Simulation summary

At the HSE06 on r2SCAN geometries level, an O atom (bonded to 3 In and 1 Ga; 2.55 Å from the defect) at interstitial H (charge -1; as H on metal; nearest metals In at 1.9 Å, Zn at 2.1 Å, Ga at 2.1 Å, Zn at 2.3 Å and In at 3.1 Å) in amorphous InGaZnO4 (remark: such values missed their lab check; a learned potential made the glass; usually not the lowest form at this charge) shows a NQCC C_Q for ¹⁷O of 1.75 MHz.
At the r2SCAN+rVV10 level, Mo_5/SiO2(101) (α-cristobalite, 4.9 NH2 nm⁻²) (energetically best arrangement flat on the substrate) (remark: may include a change of the surface itself; the surface is metastable, as it has a lower form) shows a shortest Mo-Mo distance in the cluster of 2.12 angstrom, a d_min(N_surf) of 2.23 angstrom, a net Bader charge of the cluster of 0.21 e, a net Hirshfeld spin moment of the cluster of 0.0 μ_B and an E_adh (vs. isolated cluster at its as-adsorbed geometry, positive if bound) of 3.23 eV.